Compound & Case & Functional & Result \\
\hline
gaseous Au(C2H4) & name: (ethylene)gold & ωB97M-V//ωB97X-D3(BJ) & proportion of Au 6s character in the extra electron's orbital at the fragmented anion geometry 99 %; square root of the mean-square radius of the fragmented anion's excess-electron orbital 2.0 Å \\
gaseous AuCl(NH3) & name: amminechlorogold & ωB97M-V//ωB97X-D3(BJ) & proportion of Au 6s character in the extra electron's orbital at the fragmented anion geometry 67 %; proportion of Cl 3p character in the extra electron's orbital at the fragmented anion geometry 17 %; proportion of Au 5d character in the extra electron's orbital at the fragmented anion geometry 4 %; fraction of the fragmented anion's excess-electron orbital lying outside the occupied free-atom shells 10 %; square root of the mean-square radius of the fragmented anion's excess-electron orbital 2.1 Å \\